Simulation summary

DFT (r2SCAN) gives monoclinic CdMnTe2 (space group Cm, monoclinic) ((001) in-plane biaxial strain of +2%) a lattice constant a of 8.020 Å, a lattice constant b of 4.667 Å, a lattice constant c of 7.779 Å, a density of 5.130 g/cm³, a mean distance to the nearest neighbour of 2.779 Å and a shortest distance from Te to its first shell of neighbours of 2.743 Å.

DFT (r2SCAN) gives tetragonal Pt2NiZn (space group I4/mmm, tetragonal) (without spin polarization) a lattice constant a of 3.911 Å, a lattice constant c of 7.095 Å, a density of 15.74 g/cm³ and a mean distance to the nearest neighbour of 2.640 Å.